Computed values

1. NiPSe3 [No. 148]: TM (remark: not the ground state) largest on-site spin moment 1.293 μB
2. Sr4CaS5 [No. 139], neutral H in an interstitial position, 30-atom cell: r2SCAN (remark: doubtful) largest on-site spin moment 0.487 μB
3. InMnGaF6 [P312]: OFR2 largest on-site spin moment 4.574 μB
4. MgCoO3 [No. 148], (0001) facet, 9.0 Å film: optPBE-vdW largest on-site spin moment 0.674 μB
5. Gd2Te3 [Pnma], (001) surface, 11.6 Å film: HSE06 largest on-site spin moment 6.913 μB
6. VMoF6 [R-3], (10-10) surface, 7.4 Å film: r2SCAN largest on-site spin moment 1.973 μB
7. SrNi2V2O8 [No. 148], neutral vanadium-on-Sr antisite, 52-atom cell: r2SCAN (remark: doubtful: differences from other cells or methods may come from unequal k-meshes, smearings or other settings) largest on-site spin moment 2.155 μB
8. BaInCrF6 [No. 156], neutral Cr vacancy, 54-atom cell: HSE06 largest on-site spin moment 2.881 μB
9. Rb2AgVSe4 [No. 70], (100) facet, 5.9 Å film: r2SCAN largest on-site spin moment 1.911 μB
10. Sr2LaFe3O9 [P-3m1]: HSE06 largest on-site spin moment 3.894 μB [observed: Sr2LaFe3O9 (phase not stated): ordered moment = 2.8 μB (for Fe, Fe5+ site, charge-ordered state, approximate, neutron diffraction)]
11. MnCoO4 [No. 12], two-dimensional structure, 1 layer: HISS largest on-site spin moment 2.829 μB
12. RbVBr3 [No. 194]: HSE06 largest on-site spin moment 2.673 μB [observed: ordered moment = 1.53 μB (for V, neutron diffraction)]
13. Co2TeO3Cl2 [No. 11], two-dimensional structure, 2 layers: N12 largest on-site spin moment 2.451 μB
14. PuCl3 [No. 176]: MS0 largest on-site spin moment 5.031 μB
15. gamma-MnO2 [C2/m], (001) surface, 19.6 Å film: r2SCAN (remark: not the ground state) largest on-site spin moment 2.684 μB
16. LaCrS3 [No. 62]: PBEsol largest on-site spin moment 2.722 μB